DFT results

| compound | system | method | remark | result |
|---|---|---|---|---|
| atomic N on the Si-terminated MnP-type RhSi(011) surface | axes b < a < c, the most weakly bound atom of an adsorbed layer of 10.1 N atoms/nm² (8 per cell), with the others left on the surface, most stable site | rev-vdW-DF2 | metastable, as a structure with a displaced host atom lies over 1 eV lower | N local vibrational mode (LVM) frequency, lowest of three, host frozen 405 cm-1; middle of the three vibrational frequencies of N (host atoms fixed) 453 cm-1; wavenumber ν̃ of the highest of three localised nitrogen vibrations in a static lattice 713 cm-1 |
| one nitrogen atom introduced into the amorphous W64B20N16 structure | single-cell result, most stable binding site, local environment W 2.04, 2.08, 2.08, 2.26, 2.32 Å | r²SCAN | a most stable site has a host atom moved to another place, and a lower one may have been missed; a learned potential made the glass | ν_min of the three N modes (host fixed) 361 cm-1; N vibrational frequency (host atoms fixed, middle of three modes) 544 cm-1; wavenumber of the highest of three localised nitrogen modes in a rigid host 647 cm-1 |
| N in a subsurface interstitial site of stepped Rh(211) | N in its lowest-energy position at depths up to 2.15 Å, 1.4 atoms nm⁻² | rev-vdW-DF2 | - | N local vibrational mode (LVM) frequency, lowest of three, host frozen 433 cm-1; middle of the three vibrational frequencies of N (host atoms fixed) 477 cm-1; wavenumber ν̃ of the highest of three localised nitrogen vibrations in a static lattice 767 cm-1 |
| an extra N atom in amorphous Ta50C25N25 | in one cell, at the most stable site, with nearby atoms Ta 2.00, Ta 2.11, Ta 2.24, Ta 2.35, Ta 2.37 Å away | r²SCAN | a most stable site has a host atom moved to another place, and a lower one may have been missed; a learned potential made the glass | ν_min of the three N modes (host fixed) 383 cm-1; N vibrational frequency (host atoms fixed, middle of three modes) 495 cm-1; wavenumber of the highest of three localised nitrogen modes in a rigid host 708 cm-1 |
| one nitrogen atom introduced into the amorphous Ru80P20 structure | single-cell result, most stable binding site, local environment Ru 1.94, 1.95, 1.97, 2.05, 2.17 Å | r²SCAN | a learned potential made the glass | ν_min of the three N modes (host fixed) 452 cm-1; N vibrational frequency (host atoms fixed, middle of three modes) 490 cm-1; wavenumber of the highest of three localised nitrogen modes in a rigid host 713 cm-1 |